Computed values

Calculations on Al$_{3}$N$_{2}$P in P3m1 with r²SCAN yield an average DOS within approximately ±0.4 eV of the Fermi level of 0.082 states/eV per atom.
With PBE+D3(BJ), we obtain for Mo$_{3}$ReSSe$_{7}$ in P3m1 an average DOS within approximately ±0.4 eV of the Fermi level of 0.267 states/eV per atom.
Calculations on Ca$_{2}$FeO$_{6}$Sb in P2$_{1}$/m (at 1.5 GPa) with PBE (remark: not the ground state) yield an average DOS within approximately ±0.4 eV of the Fermi level of 0.197 states/eV per atom, a degree of spin polarisation around E$_{F}$ of -48.52 % and a maximum spin magnetic moment on a single atom of 3.738 μ_B.
With PBEsol, we obtain for CoWP in Pnma (+5.4% shear strain between [001] and [100]) (remark: doubtful: the average over energy may be far from the value at the Fermi level itself, and can even change the other way) an average DOS within approximately ±0.4 eV of the Fermi level of 0.618 states/eV per atom.